Computed values

Calculations on ScMg2Ir (space group Cmcm) with r2SCAN yield a width of the hyperbolic region of 0.00 eV and an absorptive part ε2 of the interband dielectric function averaged from 800 to 2500 nm of 29.
With r2SCAN, we obtain for Sr2Mg6Au3 (space group P-62m) a width of the hyperbolic region of 0.00 eV and an absorptive part ε2 of the interband dielectric function averaged from 800 to 2500 nm of 43.
With r2SCAN, we obtain for LaRh3Bi2 (space group P21/m) a width of the hyperbolic region of 0.00 eV and an absorptive part ε2 of the interband dielectric function averaged from 800 to 2500 nm of 32.
With r2SCAN+rVV10, we obtain for K3Sb2 (space group C2/c) a width of the hyperbolic region of 0.24 eV and an absorptive part ε2 of the interband dielectric function averaged from 800 to 2500 nm of 1.2.
Calculations on CaAg10Zn2 (space group Fmmm) with r2SCAN yield a width of the hyperbolic region of 0.00 eV and an absorptive part ε2 of the interband dielectric function averaged from 800 to 2500 nm of 44.
Calculations on InGa6 (space group P4/nbm) with r2SCAN yield a width of the hyperbolic region of 0.00 eV and an absorptive part ε2 of the interband dielectric function averaged from 800 to 2500 nm of 121.
With r2SCAN, we obtain for SrAg5In7 (space group Imm2) a width of the hyperbolic region of 0.00 eV and an absorptive part ε2 of the interband dielectric function averaged from 800 to 2500 nm of 70.
With r2SCAN, we obtain for ScGa5Al (space group P4/mmm) a width of the hyperbolic region of 0.00 eV and an absorptive part ε2 of the interband dielectric function averaged from 800 to 2500 nm of 59.
With r2SCAN, we obtain for La2NiCu3 (space group Pmm2) a width of the hyperbolic region of 0.00 eV and an absorptive part ε2 of the interband dielectric function averaged from 800 to 2500 nm of 38.
Calculations on La3Mg2Co (space group Cmmm) with r2SCAN yield a width of the hyperbolic region of 0.00 eV and an absorptive part ε2 of the interband dielectric function averaged from 800 to 2500 nm of 48.
With r2SCAN, we obtain for YMg4Ag5 (space group P4/mmm) a width of the hyperbolic region of 0.00 eV and an absorptive part ε2 of the interband dielectric function averaged from 800 to 2500 nm of 23.
With r2SCAN, we obtain for Au8GeSb2 (space group C2/m) a width of the hyperbolic region of 0.00 eV and an absorptive part ε2 of the interband dielectric function averaged from 800 to 2500 nm of 72.